Calculations on a (11-20)-oriented Ga<sub>3</sub>NPSb surface (#156) (7.5 Å film) with PET-MAD-S 1.6 (machine-learned potential) yield a surface energy per unit area of 0.19 J/m2. Experiment gives CdO (Fm-3m) a mean surface energy of 0.5 J/m² (rough surface enthalpy from heat of dissolution of powder, heat of solution calorimetry). Calculations on a (0001)-oriented CdO surface (#194) (11.8 Å film) with WC (remark: doubtful: it includes the strain energy of another functional's geometry) yield a surface energy per unit area of 0.55 J/m2.